{"compound": "hexagonal boron nitride", "system": "(O_{N}–Al_{B}) defect complex, at the experimental lattice parameters, charge state +1", "method": "r2SCAN", "remark": "such values missed their lab check", "N 1s core-electron binding energy shift ΔCEBE referenced to defect-free bulk (initial-state model, mean of 2 atoms at a distance of 2.1 Å from the defect centre) [eV]": -0.28, "N 1s EB(defective) − EB(pristine) in the initial-state picture for an atom 2.5 Å from the defect centre [eV]": 2.40, "N 1s core-electron binding energy shift ΔCEBE referenced to defect-free bulk (initial-state model, mean of 2 atoms at a distance of 2.6 Å from the defect centre) [eV]": 1.19, "N 1s core-electron binding energy shift ΔCEBE referenced to defect-free bulk (initial-state model, mean of 2 atoms at a distance of 3.2 Å from the defect centre) [eV]": 1.10}
{"compound": "wurtzite AlN", "space_group": "P63mc", "system": "Hf on Al's site next to interstitial H, charge 0", "method": "r2SCAN", "remark": "such values missed their lab check", "N 1s core-electron binding energy shift ΔCEBE referenced to defect-free bulk (initial-state model, mean of 2 atoms at a distance of 4.1 Å from the defect centre) [eV]": -0.15}